Mo8ReS15 (Cm) was studied in r2SCAN+rVV10, where its net magnetic moment μ equals 0.00 Bohr magnetons per atom. Within HSEsol, monoclinic EuAg3MgIr3S8O32 (C2/m, monoclinic) (remark: the magnetic order is undecided) is found to have a net magnetic moment μ of 0.15 Bohr magnetons per atom. orthorhombic W3Sr5O14 (Aea2, orthorhombic) was studied in DFT (r2SCAN), where its net magnetic moment μ equals 0.00 Bohr magnetons per atom. tetragonal WNbCuO6 (P-42_1m, tetragonal) was studied in DFT (r2SCAN), where its net magnetic moment μ equals 0.00 Bohr magnetons per atom.